compound; symmetry; system; method; remark; result
alpha-Al2O3; -; complex formed by H in an interstitial position and a Ge-on-Al substitution, charge -1, spin 1/2, about C3 symmetry, nucleus: Al with 6 O at 1.80 to 1.99 Å, 3.83 Å from the atom with the most spin, mean of 3 alike; HSE; -; "quadrupole coupling eQVzz/h of ²⁷Al -4.72 MHz; field-gradient asymmetry η 0.62; net spin on the atom (in its Voronoi cell) 0.002 electrons; net p spin on the atom (in its PAW sphere) 0.001 electrons; net d spin on the atom (in its PAW sphere) 0.001 electrons"
wurtzite AlN; P63mc; Al on N's site, charge +1, spin 3/2, about C3v symmetry, nucleus: Al with 4 N at 1.85 to 1.95 Å and 1 Al at 2.61 Å, 4.58 Å from the atom with the most spin, mean of 3 alike; DD-PBE0 on HSE06 geometries; the sign means little, as η is near 1; quadrupole coupling eQVzz/h of ²⁷Al -7.22 MHz